Calculated properties

Task: estimate the HSE06 result for a neutral Sc vacancy defect (site 4 of 4) in orthorhombic ordered Sc0.625In0.25Al0.125N (C222, orthorhombic) (calculated in a cell of 48 atoms).
Answer: calculated maximum gap around the Fermi energy 2.425 eV and calculated E_gap (HOMO-LUMO) 0.000 eV

Q: What does r²SCAN+D3(BJ) give for trigonal ZrSn4S2Se8 (P3m1, trigonal)?
A: The a-axis length is 3.789 Å and the lattice parameter c is 30.81 Å.

Task: estimate the PBEsol result for tetragonal Zr5Fe4Co (P4/mmm, tetragonal).
Answer: V/N 15.3 Å^3/atom

Task: estimate the r²SCAN result for Au substituting for Nb in LiNbO2 (P63/mmc) (1 in 8).
Answer: total spin magnetic moment of the cell 2 μ_B and maximum spin magnetic moment on a single atom 0.332 μ_B

Task: estimate the HSE12 result for orthorhombic Pd3B (Pnma, orthorhombic).
Answer: mean density of states in a window of roughly ±0.4 eV centred on E_F 0.248 states/eV per atom

Q: What does r²SCAN give for the (100) facet of tetragonal ordered Ga0.2Al0.8N (I-4, tetragonal) (13.9 Å slab)?
A: The surface energy is 4.38 J/m².

Q: What does LDA give for a neutral O interstitial in IrAg2CuAl4 (P3m1) (32-atom cell, from the pure elements) (remark: doubtful: it includes the strain energy of another functional's geometry)?
A: The formation enthalpy is -2.93 eV.

Task: estimate the MACE-MPA-0 (machine-learned potential) result for triclinic TiTeSe4O12 (P-1, triclinic).
Answer: B_0 35 GPa